DFT results

With r2SCAN, we obtain for Y2Zn3Ge (space group Pmm2) a ⟨q_Bader⟩(Y) of 1.68 e, a ⟨q_Bader⟩(Zn) of -0.68 e and a ⟨q_Bader⟩(Ge) of -1.32 e.
Calculations on Ba4GaSbO8 (space group Cmmm) with r2SCAN yield a ⟨q_Bader⟩(Ba) of 1.55 e, a ⟨q_Bader⟩(Ga) of 1.95 e, a ⟨q_Bader⟩(Sb) of 2.98 e and a ⟨q_Bader⟩(O) of -1.39 e.
Calculations on MgSi (space group Cmcm) with r2SCAN yield a ⟨q_Bader⟩(Mg) of 1.58 e and a ⟨q_Bader⟩(Si) of -1.58 e.
With r2SCAN+rVV10, we obtain for NiSnBi (space group R-3m) a ⟨q_Bader⟩(Ni) of -0.47 e, a ⟨q_Bader⟩(Sn) of 0.35 e and a ⟨q_Bader⟩(Bi) of 0.12 e.
Calculations on C14H10N2O5 (space group P21) with r2SCAN+rVV10 yield a ⟨q_Bader⟩(C) of 0.27 e, a ⟨q_Bader⟩(H) of 0.19 e, a ⟨q_Bader⟩(O) of -0.94 e and a ⟨q_Bader⟩(N) of -0.48 e.
With r2SCAN, we obtain for La10NiSi5 (space group Fmm2) a ⟨q_Bader⟩(La) of 1.02 e, a ⟨q_Bader⟩(Ni) of -1.47 e and a ⟨q_Bader⟩(Si) of -1.74 e.
With r2SCAN, we obtain for YCo2As2 (space group P4/nmm) a ⟨q_Bader⟩(Y) of 1.74 e, a ⟨q_Bader⟩(Co) of -0.18 e and a ⟨q_Bader⟩(As) of -0.69 e.
Calculations on UMo13P9 (space group P-6m2) with r2SCAN yield a ⟨q_Bader⟩(U) of 1.36 e, a ⟨q_Bader⟩(Mo) of 0.61 e and a ⟨q_Bader⟩(P) of -1.04 e.
With r2SCAN, we obtain for LiAcPt2Sn2 (space group P-3m1) a ⟨q_Bader⟩(Li) of 0.87 e, a ⟨q_Bader⟩(Ac) of 1.82 e, a ⟨q_Bader⟩(Pt) of -1.62 e and a ⟨q_Bader⟩(Sn) of 0.28 e.
With r2SCAN, we obtain for Ni2Cu (space group I4/mmm) a ⟨q_Bader⟩(Ni) of -0.01 e and a ⟨q_Bader⟩(Cu) of 0.01 e.
With r2SCAN, we obtain for KLiBaF4 (space group Cmcm) a ⟨q_Bader⟩(K) of 0.88 e, a ⟨q_Bader⟩(Li) of 0.91 e, a ⟨q_Bader⟩(Ba) of 1.70 e and a ⟨q_Bader⟩(F) of -0.87 e.
Calculations on monoclinic BaMo2TeO9 with r2SCAN yield a ⟨q_Bader⟩(Ba) of 1.72 e, a ⟨q_Bader⟩(Mo) of 2.80 e, a ⟨q_Bader⟩(Te) of 2.45 e and a ⟨q_Bader⟩(O) of -1.08 e.